Simulation summary

Fe4PtPd3 (Pmma) by DFT-r2SCAN => density of states N(E) averaged over approximately EF ± 0.4 eV 0.678 states/eV per atom, DOS spin polarization near EF -62.94 %, largest local magnetic moment (spin contribution) 3.287 μB
Y2AgSn (P4/mmm), lithium at the silver position (LiAg), 1 in 8 by DFT-PBEsol => density of states N(E) averaged over approximately EF ± 0.4 eV 0.785 states/eV per atom
YbPdCu4 (F-43m), calcium at the ytterbium position (CaYb), 1 in 4 by DFT-r2SCAN (remark: doubtful: the average over energy may be far from the value at the Fermi level itself, and can even change the other way) => density of states N(E) averaged over approximately EF ± 0.4 eV 1.703 states/eV per atom
IrPd2Zn5 (I4/mmm), neutral carbon interstitial defect (C_i), 32-atom cell by DFT-PBEsol => density of states N(E) averaged over approximately EF ± 0.4 eV 0.289 states/eV per atom
La2Au3AgSi4 (P-4m2), indium at the gold position (InAu) (5-fold site), 1 in 12 by DFT-r2SCAN => density of states N(E) averaged over approximately EF ± 0.4 eV 0.291 states/eV per atom
TiNi2Ga (P4/mmm), neutral gallium-on-nickel antisite (GaNi), 32-atom cell by DFT-HSE06 => density of states N(E) averaged over approximately EF ± 0.4 eV 0.380 states/eV per atom
NbNi2Al (P63/mmc), cadmium at the aluminum position (CdAl), 1 in 8 by DFT-r2SCAN (remark: doubtful: the average over energy may be far from the value at the Fermi level itself, and can even change the other way) => density of states N(E) averaged over approximately EF ± 0.4 eV 0.537 states/eV per atom
MnAu2Ga (Fm-3m), cadmium at the gallium position (CdGa), 1 in 8 by DFT-PBEsol => density of states N(E) averaged over approximately EF ± 0.4 eV 0.415 states/eV per atom, DOS spin polarization near EF -21.29 %, M_tot per cell 31.52 μB, largest local magnetic moment (spin contribution) 3.886 μB
L12-ordered CoPt3, Co-site Na, 1 out of 8 by DFT-r2SCAN => density of states N(E) averaged over approximately EF ± 0.4 eV 0.802 states/eV per atom, DOS spin polarization near EF -17.74 %, M_tot per cell 20.06 μB, largest local magnetic moment (spin contribution) 2.286 μB
W2Mo3AlN6 (P3m1), neutral tungsten-on-aluminum antisite (WAl), 48-atom cell by DFT-HSE06 => density of states N(E) averaged over approximately EF ± 0.4 eV 0.420 states/eV per atom
MnB (Cmcm), Rh substituting for Mn, 1 in 12 by DFT-PBEsol => density of states N(E) averaged over approximately EF ± 0.4 eV 0.623 states/eV per atom, DOS spin polarization near EF 17.23 %, M_tot per cell 18.3 μB, largest local magnetic moment (spin contribution) 1.850 μB
D022 NbAl3, bismuth at the niobium position (BiNb), 1 in 9 by OFR2 => density of states N(E) averaged over approximately EF ± 0.4 eV 0.313 states/eV per atom
MgY2Rh3 (P-3m1) by rev-vdW-DF2 => density of states N(E) averaged over approximately EF ± 0.4 eV 0.358 states/eV per atom
TiMo3 (Immm) by DFT-r2SCAN => density of states N(E) averaged over approximately EF ± 0.4 eV 0.668 states/eV per atom, modulus of rigidity (Hill average) 86.41 GPa, Young's modulus E in the Hill approximation 229.9 GPa, VRH Poisson's ratio 0.331, isotropic aggregate VP 6.185 km/s, vt (polycrystal) 3.112 km/s
In3NPSb (Cm), neutral vacancy on the indium sublattice (VIn) (site 6 of 6), 36-atom cell by DFT-HSE06 => density of states N(E) averaged over approximately EF ± 0.4 eV 0.173 states/eV per atom
ZnGeAs2 (P-4m2), bismuth at the germanium position (BiGe), 1 in 8 by DFT (LDA) => density of states N(E) averaged over approximately EF ± 0.4 eV 0.139 states/eV per atom